Computed values

| formula | functional | remark | thermodynamic threshold (T = 0 K) [eV] |
|---|---|---|---|
| gas-phase dissociative ionization e⁻ + ZrF4(NMe3) → ZrF4⁺ + NMe3 + 2 e⁻ | r²SCAN-D4//ωB97X-D3(BJ) | not checked against measurements | 14.58 |